DFT results

Formula & Space group & System & Method & Remark & Result \\
\hline
TiN(001)/a-HfO$_{2}$/TiN(001) (+5.2 O/nm²) & - & Hf atom (bonded to 7 O at 2.04 to 2.25 Å; 3.4 Å into the amorphous HfO2 from the electrode's outer plane) in a stack & DFT (r2SCAN) & one small model of the interface; the stack has a lower, rebuilt form & Hf Bader charge (ground state) 2.72 e; number of screening electrons drawn onto the core-hole atom in states within roughly 1 eV of the Fermi energy 0.09 \\
monoclinic hafnia & - & Si-N pair (Si$_{\mathrm{Hf}}$–N$_{\mathrm{i}}$), defect charge of +1 & DFT (r2SCAN) & - & QTAIM charge of a single Hf atom 3.1 Å away from the defect centre 2.65 e; QTAIM charge of a single Hf atom 3.3 Å away from the defect centre 2.66 e; QTAIM charge of a single Hf atom 3.4 Å away from the defect centre 2.67 e; QTAIM charge of a single Hf atom 3.5 Å away from the defect centre 2.65 e; QTAIM charge of a single Hf atom 3.7 Å away from the defect centre 2.64 e; QTAIM charge of a single Hf atom 3.8 Å away from the defect centre 2.64 e \\
β-Si$_{3}$N$_{4}$ (0001) surface without adsorbates & - & Hf atom (in Cl3Hf; bonded to 3 Cl, and to 3 N of the surface) of the adsorbed product of the step HfCl4 → HfCl3* + Cl*, areal coverage of 0.67 per square nanometer & r2SCAN on r2SCAN+rVV10 geometries & the surface is metastable, as it has a lower form; the product may have lower forms; less sure, as electrons probably drifted into a level that the hole pulls down & Bader charge on core-ionised Hf, counting the hole's positive charge 2.34 e; increase in the adsorbate's Bader electron population with the core hole (an overestimate of the charge transfer) 0.81 \\
HfZrO$_{4}$ (HZO) & #7 & Hf-site Sc (Sc$_{\mathrm{Hf}}$), polar orthorhombic phase, Hf and Zr in alternate (001) planes, charge -1, atom: Hf with 7 O at 2.05 to 2.26 Å, 3.5 Å from the defect & DFT (r2SCAN) & - & net Bader charge on Hf in the ground state 2.65 e; Bader charge difference Δq of Hf (defective minus pristine crystal) -0.01 e \\
hydroxylated monoclinic ZrO2(001), with 7.5 bridging OH per nm² & - & Hf atom (in Cl3Hf; bonded to 3 Cl, and to 3 O of the surface) of the adsorbed product of the step O-H* + HfCl4 → O-HfCl3* + HCl, coverage 0.93 per nm² & r2SCAN on r2SCAN+rVV10 geometries & the product may have lower forms & Hf Bader charge (ground state) 2.52 e; Bader charge on core-ionised Hf, counting the hole's positive charge 2.59 e; increase in the adsorbate's Bader electron population with the core hole (an overestimate of the charge transfer) 0.40 \\
Mo(110), with half a layer of O in threefold hollows (2×1) & - & Hf atom (bonded to 4 I, and to 2 O of the surface) of intact adsorbed HfI4, coverage 0.89 per nm² & r2SCAN on r2SCAN+rVV10 geometries & - & Hf Bader charge (ground state) 2.12 e; Bader charge on core-ionised Hf, counting the hole's positive charge 1.84 e; increase in the adsorbate's Bader electron population with the core hole (an overestimate of the charge transfer) 1.02 \\
Hf adatom on free-standing O-doped 1H-MoS$_{2}$ monolayer (one upper-face S replaced by O) & - & at its adsorption site for approach from above & r2SCAN+rVV10 & - & net Bader charge of Hf 1.72 e; Hirshfeld spin moment of Hf 0.48 μB; total spin magnetic moment 2 μB; nearest-neighbor Hf–O distance 1.88 Å; nearest-neighbor Hf–S distance 2.48 Å; nearest-neighbor Hf–Mo distance 2.65 Å \\
α-cristobalite SiO$_{2}$(101) with 4.9 Q³ silanols/nm² & - & Hf atom (in C7H20HfN3; bonded to 3 N, and to 2 O of the surface) of the adsorbed product of the step O-Hf(NEtMe)3* + MeNH2 → O-Hf(NHMe)(NEtMe)2* + HNEtMe (earlier: Hf(NEtMe)4 binds at O-H and loses NEtMe as HNEtMe), areal coverage of 0.61 per square nanometer & r2SCAN on r2SCAN+rVV10 geometries & the product may have lower forms & Hf Bader charge (ground state) 2.43 e; Bader charge on core-ionised Hf, counting the hole's positive charge 2.47 e; increase in the adsorbate's Bader electron population with the core hole (an overestimate of the charge transfer) 0.22 \\
amorphous HfO2 between W(110) electrodes & - & Hf atom (bonded to 6 O at 2.04 to 2.25 Å; 3.1 Å into the amorphous HfO2 from the electrode's outer plane) in a stack & DFT (r2SCAN) & one small model of the interface; the stack has a lower, rebuilt form & Hf Bader charge (ground state) 2.62 e; number of screening electrons drawn onto the core-hole atom in states within roughly 1 eV of the Fermi energy 0.38 \\
one Hf atom on a free-standing trigonal-prismatic (1H) TaS$_{2}$ monolayer missing one S atom from its upper face & - & at its adsorption site for approach from above & rev-vdW-DF2 & - & net Bader charge of Hf 1.10 e; Hirshfeld spin moment of Hf 0.00 μB; total spin magnetic moment 0 μB; nearest-neighbor Hf–S distance 2.41 Å; nearest-neighbor Hf–Ta distance 2.81 Å \\
AlN(10-10) fully covered with Al-NH$_{2}$ and N-H groups (one NH$_{2}$ per top Al, one H per top N) & - & Hf atom (in Cl3Hf; bonded to 3 Cl, and to 2 N of the surface) of the adsorbed product of the step N-H* + HfCl4 → N-HfCl3* + HCl, areal coverage of 1.08 per square nanometer & r2SCAN on r2SCAN+rVV10 geometries & the product may have lower forms & Hf Bader charge (ground state) 2.36 e; Bader charge on core-ionised Hf, counting the hole's positive charge 2.38 e; increase in the adsorbate's Bader electron population with the core hole (an overestimate of the charge transfer) 0.45 \\
(2×1)-reconstructed Si(100) surface with one Si–NH$_{2}$ and one Si–H per dimer, all Si–NH$_{2}$ on the same side of the row & - & Hf atom (in Cl3Hf; bonded to 3 Cl, and to 2 N of the surface) of the adsorbed product of the step N-H* + HfCl4 → N-HfCl3* + HCl, areal coverage of 0.85 per square nanometer & r2SCAN on r2SCAN+rVV10 geometries & the product may have lower forms & Hf Bader charge (ground state) 2.37 e \\
bare Al(111) & - & Hf atom (bonded to 4 Cl, and to 3 Al of the surface) of intact adsorbed HfCl4, coverage 0.91 per nm² & r2SCAN on r2SCAN+rVV10 geometries & - & Hf Bader charge (ground state) 1.91 e; Bader charge on core-ionised Hf, counting the hole's positive charge 1.35 e; increase in the adsorbate's Bader electron population with the core hole (an overestimate of the charge transfer) 1.38 \\